formula & space group & system & functional & remark & result & expt. \\
\hline
VS₂ & R-3m, #166 & - & rVV10 & - & lowest optical phonon at the zone centre (negative if imaginary) 183.7 cm⁻¹ & - \\
PbAl2S4 & I422 & - & HISS & - & lowest optical phonon at the zone centre (negative if imaginary) -33.33 cm⁻¹ & - \\
Zn₃Cd₃Se₂Te₄ & Cm, #8 & - & r²SCAN & - & energy of formation -0.6 eV/atom & - \\
Rh₂Pt & I4/mmm, #139 & - & r²SCAN & - & resistivity times mean free path, ρλ (in the basal plane) 3.430 10⁻¹⁶ Ω m²; resistivity times mean free path, ρλ (along c) 4.111 10⁻¹⁶ Ω m² & - \\
Nb₂Ta₂AsP₃ & Pmm2, #25 & - & HSE06 & - & computed band gap 0.0 eV & - \\
Ba₃OS₂ & P-3m1, #164 & +0.8% uniaxial strain parallel to [1-100] & HSE06 & - & computed band gap 3.1 eV & - \\
NbLiO₃ & P4mm, #99 & - & LDA & doubtful: it includes the strain energy of another functional's geometry & energy of formation -2.8 eV/atom & NbLiO3 (hexagonal, R3c): formation enthalpy = -1365.2 kJ/mol (298 K) \\
SnIn₄ & C2/m, #12 & - & r²SCAN & - & volume 26 Å³/atom & - \\
Zr4S5Se3 & Pm & - & rVV10 & without LO-TO splitting & top optical phonon 314 cm-1 & - \\
SnMg₄SiO₈ & I-4, #82 & - & r²SCAN+D3(BJ)-ATM & - & lowest optical phonon at the zone centre (negative if imaginary) 100.4 cm⁻¹; mean electronic relative permittivity 2.871; long-wavelength refractive index (mean over directions) 1.694; birefringence (extraordinary less ordinary index) 0.000 & - \\
CoIrGe2 & Pmn21 & -2% uniaxial strain along [010] & PET-MAD-S 1.6 (machine-learned potential) & - & volume 14 Å³/atom & - \\
ordered MgS₀.₅Te₀.₅ & R3m, #160 & - & PET-MAD-S 1.6 (machine-learned potential) & - & volume 28 Å³/atom & - \\